Computed values

At the PBE level, monoclinic Sc$_{4}$N$_{3}$F$_{3}$ (space group C2) (under uniaxial strain of +2% in the [100] direction) shows an orientationally averaged effective hole mass (harmonic average) of 2.048 mₑ.

According to r2SCAN, rhombohedral Ga$_{5}$P$_{4}$As (space group R3m) has an orientationally averaged effective hole mass (harmonic average) of 0.229 mₑ.

At the PBEsol level, triclinic Ga$_{2}$ScAlO$_{6}$ (space group P1) (+0.5% biaxial strain parallel to (100)) (remark: doubtful) shows an orientationally averaged effective hole mass (harmonic average) of 3.355 mₑ.

According to r2SCAN, InGa3AlSbAs4 (space group Cm) has an orientationally averaged effective hole mass (harmonic average) of 0.114 mₑ.

At the PBEsol level, tetragonal SnSiS$_{4}$ (space group I$\bar{4}$) shows an orientationally averaged effective hole mass (harmonic average) of 0.758 mₑ.

At the PBEsol level, α-quartz-type ferric orthophosphate (remark: not the ground state; doubtful) shows an orientationally averaged effective hole mass (harmonic average) of 4.152 mₑ.

According to PBEsol, monoclinic Cd$_{3}$SeTe$_{2}$ (space group Cm) (under uniaxial strain of -0.5% in the [001] direction) (remark: doubtful: the differences between the cells may be largely numerical noise or rounding) has an orientationally averaged effective hole mass (harmonic average) of 0.127 mₑ.

According to AM05, tetragonal CdZnSe$_{2}$ (space group P$\bar{4}$m2) (+1% biaxial strain parallel to (001)) has an orientationally averaged effective hole mass (harmonic average) of 0.182 mₑ.